Task: estimate the PBE0-D3(BJ) on a saddle from the learned potential OrbMol-v2 result for the gas-phase ligand exchange Sc(acac)3 + AlH3 → ScH(acac)2 + AlH2(acac) (acac: acetylacetonate) (remark: not checked against measurements; DFT didn't confirm this saddle).
Answer: electronic energy of the singlet transition state relative to the separated reactants -29.6 kJ/mol

Q: What does ωB97M-V on a saddle from the learned potential OrbMol-v2 give for the gas-phase ligand exchange Cu(P(CH3)3)(acac) + Si2H6 → CuH(P(CH3)3) + CH3C(O)CHC(CH3)OSiH2SiH3 (acac: acetylacetonate) (remark: not checked against measurements; DFT didn't confirm this saddle)?
A: The electronic energy of the singlet transition state relative to the separated reactants is 61.7 kJ/mol.

Q: What does r²SCAN-D4 on a saddle from the learned potential OrbMol-v2 give for the gas-phase abstraction Co(tmeda)Cl2 + Cl → Co(CH3N(CH2)CH2CH2N(CH3)CH3)Cl2 + HCl (tmeda: tetramethylethylenediamine) (remark: not checked against measurements; DFT didn't confirm this saddle)?
A: The electronic energy of the transition state with respect to the separated reactants, triplet pathway is -66.8 kJ/mol.

Q: What does ωB97M-V on a saddle from the learned potential OrbMol-v2 give for the vapor-phase conversion of Ga(C₂H₅)₃ and In(CH₃)₃ into Ga(C₂H₅)₂(CH₃) and In(C₂H₅)(CH₃)₂ by exchange of ligands (remark: not checked against measurements; DFT didn't confirm this saddle)?
A: The electronic energy of the singlet transition state relative to the separated reactants is -44.2 kJ/mol.

Task: estimate the r²SCAN-D4 on a saddle from the learned potential OrbMol-v2 result for the gas-phase ligand exchange Ir(acac)(cod) + SiH(CH3)3 → IrH(cod) + Si(CH3)3(OC(CH3)(CHC(CH3)(O))) (acac: acetylacetonate, cod: 1,5-cyclooctadiene) (remark: not checked against measurements; DFT didn't confirm this saddle).
Answer: saddle-point electronic energy relative to the reactant asymptote on the singlet PES (step 1 of 2) 2.4 kJ/mol

Task: estimate the PBE0-D3(BJ) on a saddle from the learned potential OrbMol-v2 result for the gas-phase protolysis WO(NH2)Cl3 + NH3 → WO(NH2)2Cl2 + HCl (remark: not checked against measurements; DFT didn't confirm this saddle).
Answer: electronic energy of the singlet transition state relative to the separated reactants 7.8 kJ/mol